First-principles data

PBEsol+DMFT gives Fe11Si5 (space group Pm-3m) a largest screened d-shell local moment in the paramagnetic phase of 2.349 Bohr magnetons and a max. d-shell μ_inst of 2.610 Bohr magnetons.

LDA (VWN) gives Ba₃Sr₃S₂Te₂Se₂ (space group P2/m) a calculated E_gap of 1.63 eV.

r2SCAN+SOC gives W at the Hf position (WHf) in HfTi₅N₅ (space group C2/m) (site fraction 1/4) (remark: doubtful: it includes the strain energy of another functional's geometry) a ΔE_sub of 3.55 eV.

HSE06 predicts that Au3In5Sn (space group Imm2) has a DOS near E_F (about ±0.2 eV) of 0.300 states/eV per atom.

PBEsol predicts that ScRhAu₂(100) surface (space group I4̄m2) (8.1 Å thick) has a γ_surf of 1.76 J m⁻².

LDA gives TiSi₃C₄(010) surface (space group Cm) (7.8 Å thick) (remark: doubtful: it includes the strain energy of another functional's geometry) a γ_surf of 2.41 J m⁻².

PBEsol gives Sc₂PBi(112̄0) surface (space group R3̄m) (3.8 Å thick) a VBM depth below vacuum of 4.65 eV.

LDA predicts that Y₅Ge₃ (space group Fmmm) has a DOS near E_F (about ±0.4 eV) of 1.001 states/eV per atom.